Computed values

| Crystal | Space group | Case | Functional | Result |
|---|---|---|---|---|
| Sc2InN3 | Immm, No. 71 | -2.4% strain applied along the [100] axis | PBE | longest distance from In to its first shell of neighbours 2.328 Å; mean transverse strain 0.526 % |
| InAlSb2 | P-4m2 | +2.4% uniaxial strain along [001] | PBE0 | calculated smallest direct gap 1.833 eV |
| orthorhombic potassium niobium oxide | - | - | LDA | calculated band gap 2.01 eV |
| Nb3W3C5 | Cm, No. 8 | (001)-plane biaxial strain: -1.6% | SevenNet-l3i5 (machine-learned potential) | energy relative to the unstrained cell 4.985 meV/atom; mean in-plane stress, positive in tension -4.302 GPa |